DFT results

A (110)-oriented slab of AlNbRhRu (about 8 Å thick) was studied in PBEsol, where its electronic density of states near the Fermi level (within about 0.2 eV) equals 0.610 states/eV per atom.

Within HSE06, GaIrSc(1 0 0) in Pnma (6.3 Å film) is found to have an electronic density of states near the Fermi level (within about 0.2 eV) of 0.492 states/eV per atom.